Calculated properties

## NiAl (Pm-3m), C trapped at a vacancy of Al, C next to 5 Ni and 1 Al, host Ni displaced off the lattice sites
r2SCAN results
shortest C-Ni distance: 1.77 Å
shortest C-Al distance: 2.00 Å
distance of C from the nearest ideal Al site (a vacated one): 1.13 Å
distance of C from the nearest vacated Ni site: 3.3 Å